Ca (100) [Fm-3m]/CuAl2 (101) [I4/mcm] was studied in r2SCAN+rVV10, where its work of separation equals 1.85 J/m², its shortest distance across equals 2.75 Å and its contact potential equals -1.86 eV. ZrTaN2 [P6_3/mmc, #194] was studied in r²SCAN, where its computed band gap equals 0.00 eV.